{"formula": "Ag5In4Sn", "sg": "Cm", "case": "+2% biaxial strain in the (010) plane", "xc": "DFT-PBEsol", "density of states within about 0.2 eV of the Fermi energy [states/eV per atom]": 0.325, "average of the two in-plane principal stresses (tension taken as positive) [GPa]": 1.734}
{"formula": "rhombohedral CoAl (cobalt aluminide)", "sg": "R3̄m", "xc": "DFT-r2SCAN", "density of states within about 0.2 eV of the Fermi energy [states/eV per atom]": 0.771, "Fermi velocity averaged over the Fermi surface [10⁵ m/s]": 3.362, "spin polarisation of the electronic states near the Fermi level [%]": -55.42, "largest single-site spin moment (m_max) [μ_B]": 1.264}
{"formula": "monoclinic In₂Ni₃Sb₂", "sg": "C2/m", "case": "-1.5% biaxial strain in the (001) plane", "xc": "DFT-PBEsol", "density of states within about 0.2 eV of the Fermi energy [states/eV per atom]": 0.429, "strain energy per atom [meV per atom]": 4.169, "average of the two in-plane principal stresses (tension taken as positive) [GPa]": -2.523}
{"formula": "hexagonal MoTiN₂", "sg": "P6₃/mmc", "case": "at 8 GPa", "xc": "DFT-r2SCAN", "density of states within about 0.2 eV of the Fermi energy [states/eV per atom]": 0.587}
{"formula": "cubic NiMn₂Si", "sg": "F4̄3m", "case": "on the lattice of Mn2RuSi", "xc": "DFT-r2SCAN", "density of states within about 0.2 eV of the Fermi energy [states/eV per atom]": 1.251, "Fermi velocity averaged over the Fermi surface [10⁵ m/s]": 1.938, "spin polarisation of the electronic states near the Fermi level [%]": -72.24, "largest single-site spin moment (m_max) [μ_B]": 3.846}
{"formula": "monoclinic Ti₄CN₃", "sg": "C2/m", "case": "+1.6% uniaxial strain along [100], other dimensions held", "xc": "LAK", "density of states within about 0.2 eV of the Fermi energy [states/eV per atom]": 0.353}
{"formula": "MoReTe4", "case": "sheet", "xc": "rSCAN", "density of states within about 0.2 eV of the Fermi energy [states/eV per atom]": 0.332}
{"formula": "CuZr", "sg": "Pm-3m", "xc": "WC", "density of states within about 0.2 eV of the Fermi energy [states/eV per atom]": 1.363, "Fermi velocity averaged over the Fermi surface [10⁵ m/s]": 2.986}
{"formula": "cubic AlRh₂Mg", "sg": "Fm3̄m", "xc": "DFT-PBE", "density of states within about 0.2 eV of the Fermi energy [states/eV per atom]": 0.292, "Fermi velocity averaged over the Fermi surface [10⁵ m/s]": 7.983}
{"formula": "cubic Au (gold)", "sg": "Im3̄m", "xc": "DFT-PBEsol", "density of states within about 0.2 eV of the Fermi energy [states/eV per atom]": 0.285, "Fermi velocity averaged over the Fermi surface [10⁵ m/s]": 13.96, "c11 [GPa]": 165.7, "c12 [GPa]": 176.3, "c44 [GPa]": 73.38}
{"formula": "tetragonal TiNi", "sg": "P4/mmm", "xc": "DFT (LDA)", "density of states within about 0.2 eV of the Fermi energy [states/eV per atom]": 1.191, "Fermi velocity averaged over the Fermi surface [10⁵ m/s]": 3.619, "relative energy E_rel vs. the CsCl-type polymorph [meV per atom]": 0.38}
{"formula": "hexagonal In₆HgAg", "sg": "P6̄m2", "case": "-1% biaxial strain in the (0001) plane", "xc": "DFT-PBE", "density of states within about 0.2 eV of the Fermi energy [states/eV per atom]": 0.421, "strain energy per atom [meV per atom]": 1.057, "average of the two in-plane principal stresses (tension taken as positive) [GPa]": -0.563}
{"formula": "monoclinic MoW₄N₅", "sg": "Cm", "case": "at 12 GPa", "xc": "LAK", "density of states within about 0.2 eV of the Fermi energy [states/eV per atom]": 0.488}
{"formula": "orthorhombic NiIrGe₂", "sg": "Pmn2₁", "case": "+2% biaxial strain in the (001) plane, other dimensions held", "xc": "DFT-PBEsol", "density of states within about 0.2 eV of the Fermi energy [states/eV per atom]": 0.209, "strain energy per atom [meV per atom]": 14.36, "average of the two in-plane principal stresses (tension taken as positive) [GPa]": 7.780}
{"formula": "NaYBi6", "sg": "P4/mmm", "case": "at 6 GPa", "xc": "DFT-PBE", "density of states within about 0.2 eV of the Fermi energy [states/eV per atom]": 0.437}
{"formula": "trigonal MoNbTa₂P₄", "sg": "P3m1", "case": "+4.5% biaxial strain in the (0001) plane", "xc": "LDA (VWN)", "density of states within about 0.2 eV of the Fermi energy [states/eV per atom]": 0.290}
{"formula": "tetragonal CoRuMoTi₃", "sg": "P4mm", "xc": "RPBE", "density of states within about 0.2 eV of the Fermi energy [states/eV per atom]": 0.755, "spin polarisation of the electronic states near the Fermi level [%]": -3.78, "largest single-site spin moment (m_max) [μ_B]": 0.618}
{"formula": "monoclinic MnVTa₂", "sg": "P2/m", "case": "-2% biaxial strain in the (001) plane", "xc": "revPBE", "density of states within about 0.2 eV of the Fermi energy [states/eV per atom]": 1.000, "Fermi velocity averaged over the Fermi surface [10⁵ m/s]": 3.633}
{"formula": "Fe3GaP", "sg": "Pm-3m", "xc": "DFT-PBEsol", "remark": "doubtful", "density of states within about 0.2 eV of the Fermi energy [states/eV per atom]": 0.666}
{"formula": "tetragonal InRuZrMg", "sg": "P4mm", "case": "+3% uniaxial strain along [110]", "xc": "WC", "density of states within about 0.2 eV of the Fermi energy [states/eV per atom]": 0.473, "Fermi velocity averaged over the Fermi surface [10⁵ m/s]": 4.362}
{"formula": "rocksalt zirconium nitride", "sg": "Fm3̄m", "case": "+2% biaxial strain in the (001) plane", "xc": "DFT-PBEsol", "density of states within about 0.2 eV of the Fermi energy [states/eV per atom]": 0.337, "Fermi velocity averaged over the Fermi surface [10⁵ m/s]": 9.937, "strain energy per atom [meV per atom]": 17.98, "average of the two in-plane principal stresses (tension taken as positive) [GPa]": 11.59}
{"formula": "orthorhombic InAuNiZr₂", "sg": "Cmmm", "xc": "DFT-PBEsol", "density of states within about 0.2 eV of the Fermi energy [states/eV per atom]": 0.581}
{"formula": "Mn3Ni2AgP3", "sg": "Amm2", "case": "-1.6% biaxial strain in the (001) plane", "xc": "DFT-PBEsol", "density of states within about 0.2 eV of the Fermi energy [states/eV per atom]": 0.613, "spin polarisation of the electronic states near the Fermi level [%]": -32.54, "largest single-site spin moment (m_max) [μ_B]": 2.027, "strain energy per atom [meV per atom]": 3.531, "average of the two in-plane principal stresses (tension taken as positive) [GPa]": -2.675}
{"formula": "Nb2CB", "sg": "R-3m", "xc": "DFT-PBEsol", "density of states within about 0.2 eV of the Fermi energy [states/eV per atom]": 0.402, "Fermi velocity averaged over the Fermi surface [10⁵ m/s]": 4.958}
{"formula": "hexagonal Ag₆CS", "sg": "P6̄m2", "case": "on the lattice of Ag6CSe", "xc": "DFT-PBEsol", "density of states within about 0.2 eV of the Fermi energy [states/eV per atom]": 0.300}
{"formula": "cubic Ta₆GeSi", "sg": "Pm3̄", "case": "-2% biaxial strain in the (001) plane", "xc": "DFT-PBEsol", "density of states within about 0.2 eV of the Fermi energy [states/eV per atom]": 0.979, "strain energy per atom [meV per atom]": 17.65, "average of the two in-plane principal stresses (tension taken as positive) [GPa]": -8.890}
{"formula": "ThSb2", "sg": "P4/nmm", "case": "-0.75% biaxial strain in the (110) plane", "xc": "DFT-PBEsol", "density of states within about 0.2 eV of the Fermi energy [states/eV per atom]": 0.383, "strain energy per atom [meV per atom]": 1.818, "average of the two in-plane principal stresses (tension taken as positive) [GPa]": -1.304}
{"formula": "monoclinic Li₂CuO₂ (lithium cuprate)", "sg": "C2/c", "case": "-1% uniaxial strain along [100]", "xc": "WC", "density of states within about 0.2 eV of the Fermi energy [states/eV per atom]": 0.596}
{"formula": "tetragonal CrMnSr₂O₆", "sg": "P4/mmm", "xc": "DFT-PBE", "density of states within about 0.2 eV of the Fermi energy [states/eV per atom]": 0.423, "spin polarisation of the electronic states near the Fermi level [%]": 97.28, "largest single-site spin moment (m_max) [μ_B]": 2.800}
{"formula": "orthorhombic CuSe₂ (copper diselenide)", "sg": "Pnnm", "xc": "PBE+D3(BJ)", "density of states within about 0.2 eV of the Fermi energy [states/eV per atom]": 0.486}
{"formula": "orthorhombic Nb₂AsP", "sg": "Imm2", "case": "-0.5% uniaxial strain along [100]", "xc": "DFT-PBE", "remark": "doubtful", "density of states within about 0.2 eV of the Fermi energy [states/eV per atom]": 0.185}
{"formula": "trigonal Ni₂Pt₂MoSi₄", "sg": "P3m1", "xc": "DFT-PBE", "density of states within about 0.2 eV of the Fermi energy [states/eV per atom]": 0.675}